DFT results

1. orthorhombic ZnSbI (#63): rVV10 bulk modulus B 23 GPa
2. cubic PdZn₃N (#221): PBEsol bulk modulus B 133 GPa
3. cubic Nb₂TaMo (#225): HSE06 bulk modulus B 211 GPa
4. rhombohedral ordered GeS₀.₂₅Te₀.₇₅ (#166): PBEsol bulk modulus B 59 GPa